Calculated properties

| Formula | System | Theory | Remark | Result |
|---|---|---|---|---|
| 2-atom Ti nucleus on a Cu(100) substrate | lowest total energy among the structures sampled, no cluster-surface reaction | DFT (PBEsol) | the same calculation in r2SCAN+rVV10 missed its lab check | −E_form per atom of the adsorbed cluster, relative to isolated adatoms (positive = stable) 0.45 eV; ΔE for detaching one adatom to infinite separation on the surface 0.90 eV; formation energy per atom relative to the bulk metal 1.24 eV; E_bind per atom, free-atom reference (positive = stable) 4.58 eV |
| 5-atom Ag nucleus on a Ta(110) substrate | lowest total energy among the structures sampled, no cluster-surface reaction | r2SCAN+rVV10 | this method missed its lab check | −E_form per atom of the adsorbed cluster, relative to isolated adatoms (positive = stable) 0.03 eV; ΔE for detaching one adatom to infinite separation on the surface 0.04 eV; formation energy per atom relative to the bulk metal -0.31 eV; E_bind per atom, free-atom reference (positive = stable) 3.49 eV; fragmentation energy into adsorbed clusters of 3 and 2 atoms 0.08 eV |
| Ti_2 cluster on TiN(111) with NH at 100% of the next-layer N sites | lowest-energy isomer located, incl. any surface reaction | RPBE | the same calculation in r2SCAN+rVV10 missed its lab check; it reacts with the surface, and a lower structure may well be missing; an idealized termination | −E_form per atom of the adsorbed cluster, relative to isolated adatoms (positive = stable) 0.65 eV; formation energy per atom relative to the bulk metal -0.52 eV; E_bind per atom, free-atom reference (positive = stable) 5.33 eV |
| 4-atom Bi nucleus on a Ti(0001) substrate | lowest total energy among the structures sampled, no cluster-surface reaction | DFT (PBEsol) | the same calculation in r2SCAN+rVV10 missed its lab check; the program warned about an electronic state; the slab's magnetism may be an artefact | −E_form per atom of the adsorbed cluster, relative to isolated adatoms (positive = stable) 0.05 eV; ΔE for detaching one adatom to infinite separation on the surface -0.04 eV; E_bind per atom, free-atom reference (positive = stable) 4.53 eV; fragmentation energy into adsorbed clusters of 2 and 2 atoms 0.01 eV |
| 3-atom Ru cluster on bare bixbyite In2O3(111) | lowest-energy isomer located, incl. any surface reaction | DFT (PBEsol) | the same calculation in r2SCAN+rVV10 missed its lab check; it reacts with the surface, and a lower structure may well be missing | −E_form per atom of the adsorbed cluster, relative to isolated adatoms (positive = stable) 1.04 eV; formation energy per atom relative to the bulk metal 1.89 eV; E_bind per atom, free-atom reference (positive = stable) 5.88 eV |
| W2 cluster on W(110) | lowest total energy among the structures sampled, no cluster-surface reaction | r2SCAN+rVV10 | this method missed its lab check | −E_form per atom of the adsorbed cluster, relative to isolated adatoms (positive = stable) 0.11 eV; ΔE for detaching one adatom to infinite separation on the surface 0.23 eV; formation energy per atom relative to the bulk metal 1.34 eV; E_bind per atom, free-atom reference (positive = stable) 7.01 eV |
| Ni_5 on the (101) surface of α-cristobalite SiO2 bearing 4.9 F atoms per nm² | lowest total energy among the structures sampled, no cluster-surface reaction | r2SCAN+rVV10 | this method missed its lab check; an atom lies within the surface; includes the cost of raising sunken adatoms to the surface | −E_form per atom of the adsorbed cluster, relative to isolated adatoms (positive = stable) 1.66 eV; ΔE for detaching one adatom to infinite separation on the surface 2.49 eV |
| Sb_2 cluster supported on a WS2 monolayer | lowest total energy among the structures sampled, no cluster-surface reaction | rev-vdW-DF2 | the same calculation in r2SCAN+rVV10 missed its lab check; a cluster changed between flat and heaped in this method | −E_form per atom of the adsorbed cluster, relative to isolated adatoms (positive = stable) 1.54 eV; ΔE for detaching one adatom to infinite separation on the surface 3.09 eV; E_bind per atom, free-atom reference (positive = stable) 1.83 eV |
| a 3-atom Ru cluster on β-Si3N4(0001) with 6.0 Si-H and 6.0 NH per nm² | lowest form found, including any reaction with the surface | DFT (PBEsol) | the same calculation in r2SCAN+rVV10 missed its lab check; it reacts with the surface, and a lower structure may well be missing | −E_form per atom of the adsorbed cluster, relative to isolated adatoms (positive = stable) 1.79 eV; formation energy per atom relative to the bulk metal 2.77 eV; E_bind per atom, free-atom reference (positive = stable) 5.00 eV |
| a 6-atom Al cluster on Si(111), with one H on each top Si atom | lowest form found, unreacted with the surface | r2SCAN+rVV10 | this method missed its lab check; a larger cell may hold a lower, longer shape; rests on an intact structure that is metastable against reacting with the surface; the heaped form may be barely stable, or a saddle | −E_form per atom of the adsorbed cluster, relative to isolated adatoms (positive = stable) 1.38 eV; ΔE for detaching one adatom to infinite separation on the surface 2.45 eV; formation energy per atom relative to the bulk metal 1.54 eV; E_bind per atom, free-atom reference (positive = stable) 2.20 eV; fragmentation energy into adsorbed clusters of 4 and 2 atoms 2.87 eV; fragmentation energy into adsorbed clusters of 3 and 3 atoms 3.76 eV |
| 2-atom copper nucleus on the clean GaAs(110) surface | lowest total energy among the structures sampled, no cluster-surface reaction | rev-vdW-DF2 | the same calculation in r2SCAN+rVV10 missed its lab check; an atom lies within the surface; a cluster reacted with the surface in this method | −E_form per atom of the adsorbed cluster, relative to isolated adatoms (positive = stable) 0.57 eV; ΔE for detaching one adatom to infinite separation on the surface 1.14 eV; formation energy per atom relative to the bulk metal 0.94 eV; E_bind per atom, free-atom reference (positive = stable) 2.66 eV |
| a 4-atom Au cluster on Pt(111) | lowest form found, unreacted with the surface | RPBE | the same calculation in r2SCAN+rVV10 missed its lab check; a larger cell may hold a lower, longer shape | −E_form per atom of the adsorbed cluster, relative to isolated adatoms (positive = stable) 0.09 eV; ΔE for detaching one adatom to infinite separation on the surface 0.16 eV; formation energy per atom relative to the bulk metal 0.06 eV; E_bind per atom, free-atom reference (positive = stable) 2.40 eV; fragmentation energy into adsorbed clusters of 2 and 2 atoms 0.22 eV |
| 3-atom gold nucleus on the clean ZrN(100) surface | lowest total energy among the structures sampled, no cluster-surface reaction | DFT (PBEsol) | the same calculation in r2SCAN+rVV10 missed its lab check | −E_form per atom of the adsorbed cluster, relative to isolated adatoms (positive = stable) 0.05 eV; formation energy per atom relative to the bulk metal 0.46 eV; E_bind per atom, free-atom reference (positive = stable) 3.28 eV |
| a 3-atom W cluster on bare TiC(100) | lowest form found, unreacted with the surface | r2SCAN+rVV10 | this method missed its lab check; rests on an intact structure that is metastable against reacting with the surface | −E_form per atom of the adsorbed cluster, relative to isolated adatoms (positive = stable) 0.62 eV; ΔE for detaching one adatom to infinite separation on the surface 1.61 eV; formation energy per atom relative to the bulk metal 2.70 eV; E_bind per atom, free-atom reference (positive = stable) 5.65 eV |
| Pd_2 cluster on the clean α-Al2O3(0001) surface | lowest total energy among the structures sampled, no cluster-surface reaction | r2SCAN+rVV10 | this method missed its lab check; the flat form isn't level | −E_form per atom of the adsorbed cluster, relative to isolated adatoms (positive = stable) 0.35 eV; ΔE for detaching one adatom to infinite separation on the surface 0.70 eV; E_bind per atom, free-atom reference (positive = stable) 2.19 eV |
| a 2-atom Mo cluster on bare C54-TiSi2(001) | lowest form found, unreacted with the surface | RPBE | the same calculation in r2SCAN+rVV10 missed its lab check; rests on an intact structure that is metastable against reacting with the surface; the thin slab distorts; the surface is metastable, as it has a lower form | −E_form per atom of the adsorbed cluster, relative to isolated adatoms (positive = stable) 0.35 eV; ΔE for detaching one adatom to infinite separation on the surface 0.71 eV; formation energy per atom relative to the bulk metal 1.49 eV; E_bind per atom, free-atom reference (positive = stable) 4.16 eV |
| 2-atom Au cluster on Ru(0001), with a full layer of H in fcc hollows | lowest total energy among the structures sampled, no cluster-surface reaction | r2SCAN+rVV10 | this method missed its lab check; rests on an intact structure that is metastable against reacting with the surface | −E_form per atom of the adsorbed cluster, relative to isolated adatoms (positive = stable) 0.08 eV; ΔE for detaching one adatom to infinite separation on the surface 0.16 eV; formation energy per atom relative to the bulk metal 1.52 eV; E_bind per atom, free-atom reference (positive = stable) 2.30 eV |
| Fe_2 cluster supported on a MoS2 monolayer | lowest total energy among the structures sampled, no cluster-surface reaction | rev-vdW-DF2 | the same calculation in r2SCAN+rVV10 missed its lab check; rests on an intact structure that is metastable against reacting with the surface; a cluster changed between flat and heaped in this method | −E_form per atom of the adsorbed cluster, relative to isolated adatoms (positive = stable) 0.28 eV; ΔE for detaching one adatom to infinite separation on the surface 0.55 eV; formation energy per atom relative to the bulk metal 2.47 eV; E_bind per atom, free-atom reference (positive = stable) 2.56 eV |
| Al_3 cluster supported on a WSe2 monolayer | lowest total energy among the structures sampled, no cluster-surface reaction | DFT (PBEsol) | the same calculation in r2SCAN+rVV10 missed its lab check | −E_form per atom of the adsorbed cluster, relative to isolated adatoms (positive = stable) 0.59 eV; ΔE for detaching one adatom to infinite separation on the surface 1.21 eV; formation energy per atom relative to the bulk metal 1.97 eV; E_bind per atom, free-atom reference (positive = stable) 1.84 eV |
| Mo5 cluster on Mo(110) | lowest total energy among the structures sampled, no cluster-surface reaction | RPBE | the same calculation in r2SCAN+rVV10 missed its lab check | −E_form per atom of the adsorbed cluster, relative to isolated adatoms (positive = stable) 0.34 eV; ΔE for detaching one adatom to infinite separation on the surface 0.31 eV; formation energy per atom relative to the bulk metal 0.60 eV; E_bind per atom, free-atom reference (positive = stable) 5.05 eV; fragmentation energy into adsorbed clusters of 3 and 2 atoms 0.61 eV |
| 5-atom Mo nucleus on an Ir(111) substrate | lowest total energy among the structures sampled, no cluster-surface reaction | DFT (PBEsol) | the same calculation in r2SCAN+rVV10 missed its lab check | −E_form per atom of the adsorbed cluster, relative to isolated adatoms (positive = stable) 0.43 eV; formation energy per atom relative to the bulk metal 0.85 eV; E_bind per atom, free-atom reference (positive = stable) 6.27 eV; fragmentation energy into adsorbed clusters of 3 and 2 atoms 1.04 eV |
| 6-atom copper nucleus on the clean GaN(10-10) surface | lowest total energy among the structures sampled, no cluster-surface reaction | rev-vdW-DF2 | the same calculation in r2SCAN+rVV10 missed its lab check | −E_form per atom of the adsorbed cluster, relative to isolated adatoms (positive = stable) 0.70 eV; ΔE for detaching one adatom to infinite separation on the surface 0.99 eV; formation energy per atom relative to the bulk metal 0.70 eV; E_bind per atom, free-atom reference (positive = stable) 2.89 eV; fragmentation energy into adsorbed clusters of 4 and 2 atoms 1.17 eV; fragmentation energy into adsorbed clusters of 3 and 3 atoms 1.04 eV |
| a 2-atom W cluster on bare MgO(100) | lowest form found, unreacted with the surface | r2SCAN+rVV10 | this method missed its lab check | −E_form per atom of the adsorbed cluster, relative to isolated adatoms (positive = stable) 1.82 eV; ΔE for detaching one adatom to infinite separation on the surface 3.64 eV; formation energy per atom relative to the bulk metal 5.16 eV; E_bind per atom, free-atom reference (positive = stable) 3.20 eV |
| clean W-terminated WC(0001) surface with an adsorbed Ru_2 cluster | lowest total energy among the structures sampled, no cluster-surface reaction | r2SCAN+rVV10 | this method missed its lab check | −E_form per atom of the adsorbed cluster, relative to isolated adatoms (positive = stable) 0.11 eV; ΔE for detaching one adatom to infinite separation on the surface 0.22 eV; formation energy per atom relative to the bulk metal 0.59 eV; E_bind per atom, free-atom reference (positive = stable) 6.08 eV |
| a 2-atom Pt cluster on bare wurtzite ZnO(10-10) | lowest form found, unreacted with the surface | DFT (PBEsol) | the same calculation in r2SCAN+rVV10 missed its lab check | −E_form per atom of the adsorbed cluster, relative to isolated adatoms (positive = stable) 0.61 eV; ΔE for detaching one adatom to infinite separation on the surface 1.22 eV; formation energy per atom relative to the bulk metal 2.65 eV |
| 2-atom Pt cluster on bare NiSi(010), in the setting Pnma, whose b is the shortest axis | lowest-energy isomer located, incl. any surface reaction | r2SCAN+rVV10 | this method missed its lab check; may include a change of the surface itself; it reacts with the surface, and a lower structure may well be missing; the thin slab distorts; the surface is metastable, as it has a lower form | −E_form per atom of the adsorbed cluster, relative to isolated adatoms (positive = stable) 0.06 eV; formation energy per atom relative to the bulk metal -1.06 eV; E_bind per atom, free-atom reference (positive = stable) 7.17 eV |
| nickel cluster (n = 2) on a bare monoclinic-phase HfO2(-111) substrate | lowest total energy among the structures sampled, no cluster-surface reaction | HSE06+D3(BJ)//r2SCAN+rVV10 | the same calculation in r2SCAN+rVV10 missed its lab check; rests on an intact structure that is metastable against reacting with the surface; the program warned about an electronic state | −E_form per atom of the adsorbed cluster, relative to isolated adatoms (positive = stable) 0.62 eV; ΔE for detaching one adatom to infinite separation on the surface 1.23 eV |
| Al_6/4H-SiC(0001) with each topmost Si atom capped by one H | lowest total energy among the structures sampled, no cluster-surface reaction | r2SCAN+rVV10 | this method missed its lab check; a larger cell may hold a lower, longer shape | −E_form per atom of the adsorbed cluster, relative to isolated adatoms (positive = stable) 1.87 eV; formation energy per atom relative to the bulk metal 1.57 eV; E_bind per atom, free-atom reference (positive = stable) 2.17 eV; fragmentation energy into adsorbed clusters of 4 and 2 atoms 3.81 eV; fragmentation energy into adsorbed clusters of 3 and 3 atoms 4.09 eV |
| 4-atom molybdenum nucleus on the clean AlN(10-10) surface | lowest total energy among the structures sampled, no cluster-surface reaction | HSE06+D3(BJ)//r2SCAN+rVV10 | the same calculation in r2SCAN+rVV10 missed its lab check; the flat form isn't level | −E_form per atom of the adsorbed cluster, relative to isolated adatoms (positive = stable) 1.46 eV; E_bind per atom, free-atom reference (positive = stable) 3.81 eV; fragmentation energy into adsorbed clusters of 2 and 2 atoms 1.68 eV |
| 3-atom Ti nucleus on an Al(111) substrate | lowest total energy among the structures sampled, no cluster-surface reaction | DFT (PBEsol) | the same calculation in r2SCAN+rVV10 missed its lab check; its magnetic state differs between methods | −E_form per atom of the adsorbed cluster, relative to isolated adatoms (positive = stable) 1.03 eV; ΔE for detaching one adatom to infinite separation on the surface 1.70 eV; formation energy per atom relative to the bulk metal 1.08 eV; E_bind per atom, free-atom reference (positive = stable) 4.74 eV |
| supported Ag_2 cluster on θ-TaN(0001) terminated by a complete NH layer at the next N positions | lowest total energy among the structures sampled, no cluster-surface reaction | RPBE | the same calculation in r2SCAN+rVV10 missed its lab check; an idealized termination | −E_form per atom of the adsorbed cluster, relative to isolated adatoms (positive = stable) 0.65 eV; ΔE for detaching one adatom to infinite separation on the surface 1.30 eV; formation energy per atom relative to the bulk metal 1.19 eV; E_bind per atom, free-atom reference (positive = stable) 0.82 eV |